- CoSi2 [Fm-3m], isolated 0.71 nm thick (100) slab, thickness 5 atomic layers, two Si-terminated surfaces, plus an ordered top-side N adlayer, areal density 7.1 at./nm²: RPBE on rescaled r²SCAN geometries electronic density of states D(EF) per atom of the conducting material 0.404 states/(eV atom)
- NTa [Fm-3m], randomly distributed Cl_N substitutional defects, defect-to-lattice-site ratio 2.9:100, corresponding to 6% of the nitrogen positions: r²SCAN on PBEsol geometries (remark: the perfect host distorts too) g(EF), electronic density of states per atom at the Fermi level 0.31 states/(eV atom)
- AlMo3 [Pm-3n], isolated 0.43 nm thick (100) slab, 3 atomic planes, Al/Mo termination top and bottom: PBEsol on rescaled r²SCAN geometries (remark: functionals differ widely on its moments) g(EF), electronic density of states per atom at the Fermi level 1.33 states/(eV atom)
- NiSi [Pnma], free-standing [010] NW (diameter 1.65 nm), modeled as a periodic Ni30Si30 cell of 60 atoms: RPBE on rescaled r²SCAN geometries (remark: partly reconstructed from the ideal cut) g(EF), electronic density of states per atom at the Fermi level 0.472 states/(eV atom)
- Si2Ti [Fddd], isolated 0.64 nm thick (001) slab, 3-atomic-layer slab with an ordered overlayer of 5.1 H atoms per nm² adsorbed on its upper surface, axes chosen so that a < b < c: RPBE on rescaled r²SCAN geometries electronic density of states D(EF) per atom of the conducting material 0.557 states/(eV atom)
- MoP [P-6m2], isolated 0.84 nm thick (10-10) slab, thickness: 6 atomic layers, termination: asymmetric (P on top), adsorbate: H (ordered, top side only), coverage: 9.7 atoms/nm²: RPBE on rescaled r²SCAN geometries electronic density of states D(EF) per atom of the conducting material 0.746 states/(eV atom)
- RuAl [Pm-3m], free-standing 0.84 nm thick (110) film, 4 atomic layers: RPBE on rescaled r²SCAN geometries (remark: functionals differ widely on its moments) g(EF), electronic density of states per atom at the Fermi level 0.922 states/(eV atom)
- Al3Sc [Pm-3m], free-standing [111] NW (diameter 1.68 nm), modeled as a periodic Al69Sc23 cell of 92 atoms: r2SCAN g(EF), electronic density of states per atom at the Fermi level 0.448 states/(eV atom)